Calculated properties

tetragonal NiPtAu [I4mm, tetragonal] | r2SCAN | volume per atom: 14.6 Å3/atom
Ag6AuGe [Amm2] | r2SCAN | volume per atom: 17.3 Å3/atom
cubic Rb2NiMnBr6 [Fm-3m, cubic] | r2SCAN+U+rVV10 | volume per atom: 28.4 Å3/atom
Ba2Pd4As3P [P-4m2] | r2SCAN | volume per atom: 20.8 Å3/atom
Au5Sb [P-62m] | r2SCAN | volume per atom: 18.8 Å3/atom
Ir2FeAl [Fm-3m] | r2SCAN | volume per atom: 13.5 Å3/atom
monoclinic Cs4Tc6Se13 [C2/c, monoclinic] | r2SCAN+rVV10 | volume per atom: 27.7 Å3/atom
orthorhombic RbAgCl2 [Cmcm, orthorhombic] | r2SCAN+rVV10 | volume per atom: 28.6 Å3/atom
cubic NdPt4In [F-43m, cubic] | r2SCAN | volume per atom: 18.7 Å3/atom
cubic ScNiCuGa [F-43m, cubic] | r2SCAN | volume per atom: 13.9 Å3/atom
monoclinic Li2CeNpS4 [P2/m, monoclinic] | r2SCAN | volume per atom: 22.2 Å3/atom
monoclinic Hg2TcCl8 [C2/m, monoclinic] | r2SCAN+rVV10 | volume per atom: 26.3 Å3/atom